Task: estimate the r²SCAN+rVV10 result for one Sr atom on a free-standing pristine PtSe2 monolayer with the octahedral 1T structure (relaxed adsorption geometry).
Answer: Bader charge of Sr 1.50 e, Hirshfeld moment of Sr 0.00 μB, net spin moment 0 μB, shortest Sr-Se distance 2.87 Å and shortest Sr-Pt distance 3.05 Å

Q: What does LAK on r²SCAN geometries give for an O atom (neighbours Ga at 1.91 Å (which has 4 O), In at 2.18 Å (5 O), In at 2.29 Å (6 O), In at 2.36 Å (6 O); 3.76 Å from the defect) at an O vacancy (charge +2; the missing O was bonded to 2 In and 2 Ga; nearest metals In at 2.2 Å, Ga at 2.4 Å, In at 2.5 Å, Ga at 2.6 Å and Ga at 3.4 Å) in amorphous In-Ga oxide (In:Ga = 3:1) (remark: such values missed their lab check; a learned potential made the glass; includes a lasting rearrangement of the glass)?
A: The quadrupole coupling C_Q of ¹⁷O is 2.47 MHz and the field-gradient asymmetry η is 0.73.

Task: estimate the r²SCAN+rVV10 result for the clean Al(111) surface after uptake of 10.9 S atoms/nm² (surface area of 0.83 nm² per cell) (remark: a rebuilt layer, which a real surface needn't reach).
Answer: mean Bader charge after the modification (surface Al bonded to 1 S of the added atoms) 0.63 e, mean length of the intact back bonds to Al before the modification (surface Al bonded to 1 S of the added atoms) 2.830 Å and mean length of the intact back bonds to Al after the modification (surface Al bonded to 1 S of the added atoms) 2.893 Å

Task: estimate the a mean-field microkinetic model on optB88-vdW//rev-vdW-DF2 (worse than guessing on published processes) result for thermal Ru ALD on the Ru(10-15) surface with bis(cyclopentadienyl)ruthenium as precursor and O2 followed by H2 as co-reactants (doses: 10 Pa for 2 s then 100 Pa for 10 s then 100 Pa for 10 s, with 5 s purges) (remark: this model missed its lab check; every site acts as a step edge in the model; the precursor already loosens a ligand as it lands; the model has no sink for the precursor's carbon, so any that stays limits growth).
Answer: lowest temperature of the ALD window (scanned from 50 to 400 °C) 175 °C

Q: What does HSE06 give for interstitial W in α-Al2O3 (R-3c) (in its lowest form at each charge) (remark: the supercell may bias an open shell's anisotropy; not checked against measurements)?
A: The slope of the formation energy with tensile biaxial strain in the (001) plane (charge +1, Fermi level at the valence band top) is -397 meV/%, the slope of the formation energy with tensile strain under uniaxial stress along [100] (charge +1, Fermi level at the valence band top, minimum over orientations) is -153 meV/% and the slope of the formation energy with tensile strain under uniaxial stress along [100] (charge +1, Fermi level at the valence band top, maximum over orientations) is -130 meV/%.

Task: estimate the DD-PBE0 on HSE06 geometries result for a complex of La replacing Hf and the O vacancy in m-HfO2 (charge 0, spin 1/2, on the O site with 3 Hf at a mean 2.08 Å, about C1 symmetry, nucleus: O with 4 Hf at 2.15 to 2.29 Å, 2.17 Å from the atom with the most spin).
Answer: isotropic ¹⁷O hyperfine coupling a -18.9 MHz, axial ¹⁷O hyperfine coupling b (A∥ = a + 2b) -5.57 MHz, quadrupole coupling eQVzz/h of ¹⁷O 0.55 MHz and net spin on the atom (in its Voronoi cell) 0.087 electrons

Task: estimate the ωB97M-V//ωB97X-D3(BJ) result for the product complex for the gas-phase ligand-exchange reaction MoO2I2 + Al(CH3)3 → MoO2(CH3)I + Al(CH3)2I (singlet state) (remark: not checked against measurements).
Answer: enthalpy at 298 K relative to the separated reactants -127.0 kJ/mol

Task: estimate the rev-vdW-DF2 result for the reaction HCl* + O* → OH* + Cl* on Si-terminated MnP-type RhSi(011) (axes b < a < c) (remark: not checked against measurements).
Answer: reaction energy (each species adsorbed separately) -2.39 eV